DFT results

formula	space group	system	functional	remark	result
Si	Fd-3m	interstitial As at the 90° Shockley partial, Burgers vector 1/6⟨112⟩, line along ⟨110⟩, glide plane (111), core structure: glide set, with the double-period reconstruction, one defect per 15.4 Å of line	r²SCAN	this method missed its lab check; the core shifts or is rebuilt, so it depends on the defects' spacing	Eb to the dislocation (q = 0, Eb > 0 attractive) 2.94 eV; Eb to the dislocation (q = +1, Eb > 0 attractive) 2.89 eV
SiC	F-43m	N on Si's site at the Si core of the Lomer edge dislocation, Burgers vector 1/2⟨110⟩, line along ⟨110⟩, glide plane (001), core structure: 5/7 ring, one defect per 12.3 Å of line	dielectric-dependent r2SCAN hybrid on r2SCAN geometries	the same calculation in r2SCAN missed its lab check in Si; the crystal between the cell's cores is strongly sheared	Eb to the dislocation (q = +1, Eb > 0 attractive) 3.13 eV
GaSb	F-43m	Zn on Ga's site at the Sb core of the 30° Shockley partial, Burgers vector 1/6⟨112⟩, line along ⟨110⟩, glide plane (111), core structure: glide set, with its core atoms paired along the line, one defect per 17.3 Å of line	dielectric-dependent r2SCAN hybrid on r2SCAN geometries	the same calculation in r2SCAN missed its lab check in Si; includes the potential of a charged line, which depends on the cell; an electronic state is unsure	Eb to the dislocation (q = -1, Eb > 0 attractive) 0.28 eV
gallium monoarsenide	No. 216	Au substituting for Ga at the Ga core of an intrinsic (vacancy-type) Frank partial, b = 1/3⟨111⟩, line direction ⟨110⟩, stacking fault on (111), lowest-energy core structure found, one defect per 16.0 Å of dislocation line	HSE06 on r2SCAN geometries	the same calculation in r2SCAN missed its lab check in Si	segregation energy from the bulk (charge state -1) to the dislocation core (charge state 0), Fermi level at mid-gap, sign chosen so that positive means attraction 1.80 eV; Eb to the dislocation (q = 0, Eb > 0 attractive) 2.12 eV; Eb to the dislocation (q = -2, Eb > 0 attractive) 1.16 eV
indium monophosphide	No. 216	Li interstitial at the P-core 30° Shockley partial dislocation, Burgers vector 1/6⟨112⟩, line along ⟨110⟩, glide plane (111), core structure: glide set, with its core atoms paired along the line, one defect per 16.7 Å of line	HSE06 on r2SCAN geometries	the same calculation in r2SCAN missed its lab check in Si; includes the potential of a charged line, which depends on the cell	dislocation binding energy for a Fermi level 0.55 eV above the valence band maximum, positive if attractive -0.05 eV; dislocation binding energy for a Fermi level 1.29 eV above the valence band maximum, positive if attractive 0.87 eV
aluminium arsenide	No. 216	substitutional Mn on the Al site at the Al-core 30° Shockley partial, Burgers vector 1/6⟨112⟩, line along ⟨110⟩, glide plane (111), core structure: glide set, with its core atoms paired along the line, one defect per 16.1 Å of line	dielectric-dependent r2SCAN hybrid on r2SCAN geometries	the same calculation in r2SCAN missed its lab check in Si; includes the potential of a charged line, which depends on the cell	segregation energy from the bulk (charge state -1) to the dislocation core (charge state +1), Fermi level at mid-gap, sign chosen so that positive means attraction 0.58 eV
aluminium antimonide	No. 216	Al-site Si at the 30° Sb-core Shockley partial, Burgers vector 1/6⟨112⟩, line along ⟨110⟩, glide plane (111), core structure: glide set, with its core atoms paired along the line, one defect per 17.5 Å of line	r²SCAN	this method missed its lab check in Si; the core shifts or is rebuilt, so it depends on the defects' spacing; includes the potential of a charged line, which depends on the cell	dislocation binding energy for a Fermi level 0.14 eV above the valence band maximum, positive if attractive 0.06 eV; dislocation binding energy for a Fermi level 0.78 eV above the valence band maximum, positive if attractive 0.55 eV
aluminium nitride	No. 186	oxygen on the nitrogen sublattice at a threading screw dislocation with b = [0001], pure screw, b = [0001] along its own line, minimum-energy core found, single defect in a cell 10.0 Å long along the line	HSE06 on r2SCAN geometries	the same calculation in r2SCAN missed its lab check in Si	dislocation binding energy for a Fermi level 1.8 eV above the valence band maximum, positive if attractive 1.61 eV; dislocation binding energy for a Fermi level 3.94 eV above the valence band maximum, positive if attractive 2.80 eV
Nb	Im-3m	interstitial Nb at the 1/2⟨111⟩ screw dislocation, Burgers vector 1/2⟨111⟩, line along ⟨111⟩, one defect per 8.5 Å of line	PBEsol	the same calculation in r2SCAN missed its lab check in other metals; may not be converged with the cell's size	Eb to the dislocation, positive if attractive 0.56 eV